Calculated properties

formula, system, method, remark, result
gas-phase reaction Rh(EtCp)(CO)2 + H2 → RhH(CO)2 + EtCpH, -, transition-state theory on CCSD(T)//PBE0-D3(BJ), not checked against measurements; the saddle lies below the separated products; oxidative addition wasn't searched, log10 of the pseudo-first-order rate constant in s⁻¹ at 100 Pa of co-reactant and 200 °C -14.0; log10 of the pseudo-first-order rate constant in s⁻¹ at 100 Pa of co-reactant and 300 °C -10.9; log10 of the pseudo-first-order rate constant in s⁻¹ at 100 Pa of co-reactant and 400 °C -8.7
gas-phase reaction SiHMe(OEt)2 + HF → SiMeF(OEt)2 + H2, -, transition-state theory on PBE0-D3(BJ), not checked against measurements; the barrier from the reactants' complex may be much higher, log10 of the pseudo-first-order rate constant in s⁻¹ at 100 Pa of co-reactant and 200 °C -8.0; log10 of the pseudo-first-order rate constant in s⁻¹ at 100 Pa of co-reactant and 300 °C -6.2; log10 of the pseudo-first-order rate constant in s⁻¹ at 100 Pa of co-reactant and 400 °C -5.0
gas-phase reaction VCp2 + H2O → VCp(OH) + CpH, -, transition-state theory on CCSD(T)//PBE0-D3(BJ), not checked against measurements; the saddle lies below the separated products; the barrier from the reactants' complex may be much higher, log10 of the pseudo-first-order rate constant in s⁻¹ at 100 Pa of co-reactant and 200 °C -9.3; log10 of the pseudo-first-order rate constant in s⁻¹ at 100 Pa of co-reactant and 300 °C -7.0; log10 of the pseudo-first-order rate constant in s⁻¹ at 100 Pa of co-reactant and 400 °C -5.4
the gas-phase reaction SnMe(NMe2)3 + HF → SnF(NMe2)3 + CH4, -, transition-state theory on ωB97M-V//PBE0-D3(BJ), not checked against measurements; the barrier from the reactants' complex may be much higher, log10 of the pseudo-first-order rate constant in s⁻¹ at 100 Pa of co-reactant and 200 °C -7.4; log10 of the pseudo-first-order rate constant in s⁻¹ at 100 Pa of co-reactant and 300 °C -5.7; log10 of the pseudo-first-order rate constant in s⁻¹ at 100 Pa of co-reactant and 400 °C -4.5
the gas-phase reaction TeI2 + H2O → TeI(OH) + HI, -, transition-state theory on CCSD(T)//PBE0-D3(BJ), not checked against measurements; the barrier from the reactants' complex may be much higher, log10 of the pseudo-first-order rate constant in s⁻¹ at 100 Pa of co-reactant and 200 °C -14.4; log10 of the pseudo-first-order rate constant in s⁻¹ at 100 Pa of co-reactant and 300 °C -11.4; log10 of the pseudo-first-order rate constant in s⁻¹ at 100 Pa of co-reactant and 400 °C -9.4
gas-phase reaction SiCl4 + NH3 → SiCl3(NH2) + HCl, -, transition-state theory on r²SCAN-D4//PBE0-D3(BJ), not checked against measurements; the barrier from the reactants' complex may be much higher, log10 of the pseudo-first-order rate constant in s⁻¹ at 100 Pa of co-reactant and 200 °C -4.5; log10 of the pseudo-first-order rate constant in s⁻¹ at 100 Pa of co-reactant and 300 °C -3.2; log10 of the pseudo-first-order rate constant in s⁻¹ at 100 Pa of co-reactant and 400 °C -2.3
the gas-phase reaction Hf(MeCp)2Me(OMe) + NH3 → Hf(MeCp)2(NH2)(OMe) + CH4, -, transition-state theory on CCSD(T)//PBE0-D3(BJ), not checked against measurements; the barrier from the reactants' complex may be much higher, log10 of the pseudo-first-order rate constant in s⁻¹ at 100 Pa of co-reactant and 200 °C -9.6; log10 of the pseudo-first-order rate constant in s⁻¹ at 100 Pa of co-reactant and 300 °C -7.6; log10 of the pseudo-first-order rate constant in s⁻¹ at 100 Pa of co-reactant and 400 °C -6.1
gas-phase reaction P(NMe2)3 + NH3 → P(NH2)(NMe2)2 + HNMe2, -, transition-state theory on ωB97M(2)//PBE0-D3(BJ), not checked against measurements; the barrier from the reactants' complex may be much higher, log10 of the pseudo-first-order rate constant in s⁻¹ at 100 Pa of co-reactant and 200 °C -19.3; log10 of the pseudo-first-order rate constant in s⁻¹ at 100 Pa of co-reactant and 300 °C -15.6; log10 of the pseudo-first-order rate constant in s⁻¹ at 100 Pa of co-reactant and 400 °C -12.9
gas-phase reaction MgH2 + NH3 → MgH(NH2) + H2, -, transition-state theory on ωB97M(2)//PBE0-D3(BJ), not checked against measurements; the barrier from the reactants' complex may be much higher, log10 of the pseudo-first-order rate constant in s⁻¹ at 100 Pa of co-reactant and 200 °C 2.1; log10 of the pseudo-first-order rate constant in s⁻¹ at 100 Pa of co-reactant and 300 °C 2.5; log10 of the pseudo-first-order rate constant in s⁻¹ at 100 Pa of co-reactant and 400 °C 2.8
gas-phase reaction AsH2(tBu) + NH3 → AsH2(NH2) + isobutane, -, transition-state theory on CCSD(T)//PBE0-D3(BJ), not checked against measurements; the barrier from the reactants' complex may be much higher, log10 of the pseudo-first-order rate constant in s⁻¹ at 100 Pa of co-reactant and 200 °C -27.9; log10 of the pseudo-first-order rate constant in s⁻¹ at 100 Pa of co-reactant and 300 °C -22.6; log10 of the pseudo-first-order rate constant in s⁻¹ at 100 Pa of co-reactant and 400 °C -18.8
gas-phase reaction AlH3 + HF → AlH2F + H2, -, transition-state theory on CCSD(T)//PBE0-D3(BJ), not checked against measurements; the reactants first form a complex; the barrier from the reactants' complex may be much higher, log10 of the pseudo-first-order rate constant in s⁻¹ at 100 Pa of co-reactant and 200 °C 6.9; log10 of the pseudo-first-order rate constant in s⁻¹ at 100 Pa of co-reactant and 300 °C 6.4; log10 of the pseudo-first-order rate constant in s⁻¹ at 100 Pa of co-reactant and 400 °C 6.0
gas-phase reaction Si(OtBu)4 + H2O → Si(OH)(OtBu)3 + tBuOH, -, transition-state theory on r²SCAN-D4//PBE0-D3(BJ), not checked against measurements; the barrier from the reactants' complex may be much higher, log10 of the pseudo-first-order rate constant in s⁻¹ at 100 Pa of co-reactant and 200 °C -11.3; log10 of the pseudo-first-order rate constant in s⁻¹ at 100 Pa of co-reactant and 300 °C -8.9; log10 of the pseudo-first-order rate constant in s⁻¹ at 100 Pa of co-reactant and 400 °C -7.2
the gas-phase reaction Hf(OMe)4 + H2S → Hf(OMe)3(SH) + MeOH, -, transition-state theory on CCSD(T)//PBE0-D3(BJ), not checked against measurements; the saddle lies below the separated products; the barrier from the reactants' complex may be much higher, log10 of the pseudo-first-order rate constant in s⁻¹ at 100 Pa of co-reactant and 200 °C 0.8; log10 of the pseudo-first-order rate constant in s⁻¹ at 100 Pa of co-reactant and 300 °C 1.3; log10 of the pseudo-first-order rate constant in s⁻¹ at 100 Pa of co-reactant and 400 °C 1.6
gas-phase reaction Y(dmap)3 + H2O → Y(OH)(dmap)2 + Hdmap, dmap: 1-dimethylamino-2-propoxo, transition-state theory on ωB97M(2)//PBE0-D3(BJ), not checked against measurements; the saddle lies below the separated products; the reactants first form a complex; the barrier from the reactants' complex may be much higher, log10 of the pseudo-first-order rate constant in s⁻¹ at 100 Pa of co-reactant and 200 °C 5.1; log10 of the pseudo-first-order rate constant in s⁻¹ at 100 Pa of co-reactant and 300 °C 5.9; log10 of the pseudo-first-order rate constant in s⁻¹ at 100 Pa of co-reactant and 400 °C 5.8
gas-phase reaction Ni(MeCp)2 + H2 → Ni(MeCp)H + MeCpH, -, transition-state theory on PBE0-D3(BJ), not checked against measurements; the saddle lies below the separated products; oxidative addition wasn't searched, log10 of the pseudo-first-order rate constant in s⁻¹ at 100 Pa of co-reactant and 200 °C -10.9; log10 of the pseudo-first-order rate constant in s⁻¹ at 100 Pa of co-reactant and 300 °C -8.3; log10 of the pseudo-first-order rate constant in s⁻¹ at 100 Pa of co-reactant and 400 °C -6.5
the gas-phase reaction CrCp2 + HF → CrCpF + CpH, -, transition-state theory on ωB97M-V//PBE0-D3(BJ), "not checked against measurements; unsure, as CCSD(T) disagrees; a ground state's spin is unsure; the products need a change of spin; the barrier from the reactants' complex may be much higher", log10 of the pseudo-first-order rate constant in s⁻¹ at 100 Pa of co-reactant and 200 °C -8.2; log10 of the pseudo-first-order rate constant in s⁻¹ at 100 Pa of co-reactant and 300 °C -6.2; log10 of the pseudo-first-order rate constant in s⁻¹ at 100 Pa of co-reactant and 400 °C -4.8
gas-phase reaction Zn(NEt2)2 + NH3 → Zn(NH2)(NEt2) + HNEt2, -, transition-state theory on ωB97M(2)//PBE0-D3(BJ), not checked against measurements; the barrier from the reactants' complex may be much higher, log10 of the pseudo-first-order rate constant in s⁻¹ at 100 Pa of co-reactant and 200 °C 0.6; log10 of the pseudo-first-order rate constant in s⁻¹ at 100 Pa of co-reactant and 300 °C 1.0; log10 of the pseudo-first-order rate constant in s⁻¹ at 100 Pa of co-reactant and 400 °C 1.2
the gas-phase reaction Nb(OiPr)5 + NH3 → Nb(NH2)(OiPr)4 + iPrOH, -, transition-state theory on PBE0-D3(BJ), not checked against measurements; the saddle lies below the separated products; the barrier from the reactants' complex may be much higher, log10 of the pseudo-first-order rate constant in s⁻¹ at 100 Pa of co-reactant and 200 °C -0.6; log10 of the pseudo-first-order rate constant in s⁻¹ at 100 Pa of co-reactant and 300 °C -0.3; log10 of the pseudo-first-order rate constant in s⁻¹ at 100 Pa of co-reactant and 400 °C 0.0
gas-phase reaction Ti(NEt2)4 + HF → TiF(NEt2)3 + HNEt2, -, transition-state theory on r²SCAN-D4//PBE0-D3(BJ), not checked against measurements; the reactants first form a complex; the barrier from the reactants' complex may be much higher; at the collision or kT/h limit, log10 of the pseudo-first-order rate constant in s⁻¹ at 100 Pa of co-reactant and 200 °C 6.9
the gas-phase reaction Bi(OtBu)3 + NH3 → Bi(NH2)(OtBu)2 + tBuOH, -, transition-state theory on ωB97M-V//PBE0-D3(BJ), not checked against measurements; the barrier from the reactants' complex may be much higher, log10 of the pseudo-first-order rate constant in s⁻¹ at 100 Pa of co-reactant and 200 °C -5.8; log10 of the pseudo-first-order rate constant in s⁻¹ at 100 Pa of co-reactant and 300 °C -4.5; log10 of the pseudo-first-order rate constant in s⁻¹ at 100 Pa of co-reactant and 400 °C -3.6
gas-phase reaction Sb(OEt)3 + HF → SbF(OEt)2 + EtOH, -, transition-state theory on r²SCAN-D4//PBE0-D3(BJ), not checked against measurements; the reactants first form a complex; the barrier from the reactants' complex may be much higher, log10 of the pseudo-first-order rate constant in s⁻¹ at 100 Pa of co-reactant and 200 °C 5.1; log10 of the pseudo-first-order rate constant in s⁻¹ at 100 Pa of co-reactant and 300 °C 4.5; log10 of the pseudo-first-order rate constant in s⁻¹ at 100 Pa of co-reactant and 400 °C 4.2
the gas-phase reaction SiH3Me + NH3 → SiH2Me(NH2) + H2, -, transition-state theory on r²SCAN-D4//PBE0-D3(BJ), not checked against measurements; the barrier from the reactants' complex may be much higher, log10 of the pseudo-first-order rate constant in s⁻¹ at 100 Pa of co-reactant and 200 °C -13.9; log10 of the pseudo-first-order rate constant in s⁻¹ at 100 Pa of co-reactant and 300 °C -10.9; log10 of the pseudo-first-order rate constant in s⁻¹ at 100 Pa of co-reactant and 400 °C -8.7
gas-phase reaction ZnH2 + H2O → ZnH(OH) + H2, -, transition-state theory on ωB97M-V//PBE0-D3(BJ), not checked against measurements; the barrier from the reactants' complex may be much higher, log10 of the pseudo-first-order rate constant in s⁻¹ at 100 Pa of co-reactant and 200 °C -3.8; log10 of the pseudo-first-order rate constant in s⁻¹ at 100 Pa of co-reactant and 300 °C -2.3; log10 of the pseudo-first-order rate constant in s⁻¹ at 100 Pa of co-reactant and 400 °C -1.3
gas-phase reaction SnCl4 + H2S → SnCl3(SH) + HCl, -, transition-state theory on ωB97M-V//PBE0-D3(BJ), not checked against measurements; the barrier from the reactants' complex may be much higher, log10 of the pseudo-first-order rate constant in s⁻¹ at 100 Pa of co-reactant and 200 °C -5.8; log10 of the pseudo-first-order rate constant in s⁻¹ at 100 Pa of co-reactant and 300 °C -4.2; log10 of the pseudo-first-order rate constant in s⁻¹ at 100 Pa of co-reactant and 400 °C -3.1